Compound	Symmetry	Case	Method	Remark	Electron affinity [eV]
In2TeS	-	Se substituting for S in a sheet, 1 in 9	DFT-LDA	doubtful	4.9
ordered Mg0.5Cd0.5Te(11-20) surface	R3m, #160	6.9 Å slab	r2SCAN meta-GGA	-	3.3
RbSrCl2Br(100) surface	P4/mbm, #127	3.8 Å slab	MVS	-	1.3
laurionite-type SrHOI(010) surface	-	4.2 Å slab	r2SCAN+D3(BJ)	-	1.7
KLi2LuSb2	P-3m1	(11-20) surface, 6.9 Å film	HSEsol	-	2.5
CsIF6(11-20) surface	R-3, #148	8.1 Å slab	HLE16	-	5.5
SbSeO	C2, #5	two-dimensional crystal, 1-layer	r2SCAN+D3(BJ)	-	3.5
CdCl2-type CdBr2	-	two-dimensional crystal, 5-layer stack	HSE06@PBE	-	4.0
SrCuSeF(100) surface	P4/nmm, #129	6.0 Å slab	SOGGA	-	2.4
BiSbSeTe2	R-3m, #166	two-dimensional crystal, 2-layer stack	rev-vdW-DF2	-	4.8
MgLaNO(100) surface	Pca2_1, #29	11.4 Å slab	r2SCAN+D3(BJ)-ATM	-	1.7
FrLuSe2(11-20) surface	R-3m, #166	6.2 Å slab	HSE06 hybrid DFT	-	2.1
alpha-UO3(10-10) surface	P-3m1, #164	19.5 Å slab	DFT (PBEsol)	-	5.6
Pb3Sn2S2Se3(11-20) surface	R3m, #160	6.3 Å slab	HSE06 hybrid DFT	doubtful: the cells may differ in a second way, such as a distortion that only some of them made, so their differences needn't come from the stated change	3.7
HgZn2S3(010) surface	Fdd2, #43	5.9 Å slab	DFT (PBEsol)	-	4.0
PdSeO3	C2/m, #12	two-dimensional crystal, 3-layer stack	MS0	-	4.3
ordered CsCuS0.5Se0.5(010) surface	Amm2, #38	8.0 Å slab	r2SCAN meta-GGA	-	2.1
ordered Mg0.5Hg0.25Zn0.25S(100) surface	I-42m, #121	5.7 Å slab	WC	-	3.4
Sc2Zr2O7(110) surface	C2/m, #12	15.8 Å slab	DFT (PBEsol)	-	3.0
ordered W0.75Mo0.25STe	-	I-for-S substitution (site 2 of 2) in a sheet, 1 out of 12	HISS	doubtful	4.1
Ta2W2O11	R-3m	sheet, 1 layer	HISS	-	5.6
KAuSe	Cmcm	(100) surface, 9.7 Å film	DFT-LDA	-	3.1
ordered MgSe0.5Te0.5(11-20) surface	R-3m, #166	12.1 Å slab	DFT (PBEsol)	-	4.0
Sr2CN2F2(11-20) surface	P-3m1, #164	10.0 Å slab	HISS	-	0.8